## MoO3 (space group Pna2_1, #33), (110) surface plane, terminated by 2 O over Mo2O3
r²SCAN results
surface energy: 0.3 J/m²

## K2NaGaP2 (space group Ibam), (011) surface, ending in P over K
r²SCAN+rVV10 results
surface energy: 0.5 J/m²

## monoclinic Pt3Si, (110) surface plane, terminated by Pt over Pt2Si
r²SCAN results
surface energy: 1.5 J/m²

## Ba2VO4 (space group P2_1/c, #14), (001) surface plane, terminated by Ba over O
r²SCAN+U results
remark: The ionisation energy lies outside the usual range, so it may be wrong
surface energy: 0.6 J/m²

## UGeS (space group P4/nmm, #129), (101) surface plane, terminated by S over Ge
r²SCAN results
surface energy: 1.0 J/m²

## Mo2B3 (space group Cmcm, #63), (110) surface plane, terminated by Mo over Mo and B
r²SCAN results
surface energy: 2.9 J/m²

## LiEuSb (space group Pnma, #62), (100) surface plane, terminated by a half-occupied layer of Eu over Li
r²SCAN+rVV10 results
surface energy: 1.0 J/m²

## La2Pt4CuSi3 (space group P-4m2, #115), (112) surface plane, terminated by PtSi over La2Pt2CuSi
r²SCAN results
surface energy: 1.2 J/m²

## CuCo(PO4)2 (space group P21/m), (10-1) surface, ending in 3 O over Co
r²SCAN results
surface energy: 0.3 J/m²

## Sr4Ta2O9 (space group P6_3/m, #176), (10-10) surface plane, terminated by 2 Sr (out of Sr2Ta2) over 2 O, O, O, 2 Ta (out of Sr2Ta2) and 2 O
r²SCAN results
surface energy: 1.0 J/m²

## Heusler ScPd2In (space group Fm-3m), (100) surface, ending in half a plane of Pd over ScIn
r²SCAN results
surface energy: 1.6 J/m²

## Y2GaTe (space group Cmcm), (111) surface, ending in YGa over Y
r²SCAN+rVV10 results
surface energy: 0.9 J/m²